Calculated properties

H_i at the Si3N4/GaN interface for both polarities of GaN, 5.4 Å into the GaN from interface 2, the N face, (000-1), of GaN against Si3N4, bonded to 1 Ga + 1 N at charge +1, bonded to 3 Ga at charge -1, Fermi level at the VBM of GaN, against H2 molecules by HISS (remark: one site in one model; not checked against measurements) => defect formation energy in charge state +1 -1.08 eV, defect formation energy in charge state -1 5.38 eV
t-HfO2 (101) slab in vacuum (P42/nmc, 5 cation layers), hkl in the 3.6 × 3.6 × 5.2 Å cell setting, 4 H2O/45 Å² adsorbed on each face by one-shot HSE06 on r²SCAN+rVV10 orbitals and geometries (remark: this method missed its lab check; it may have no barrier to the lower form; some molecules are loosely bound and turn easily; sensitive to the arrangement of H; only metastable; the k-mesh can miss a band edge) => ionisation energy from the bulk band edge (face with the higher vacuum level) 7.20 eV, ionization energy from the bulk VBM at the surface with the lower vacuum level 6.96 eV